Computed values

Formula	Space group	Method	Result
MoZn	P21/m, monoclinic	r²SCAN	4d-projected local density of states at the Fermi level per eV per molybdenum atom 0.62; 3d-projected local density of states at the Fermi level per eV per zinc atom 0.017
Na2BaMnF6	R3	r²SCAN+U	V/N 15 Å³ per atom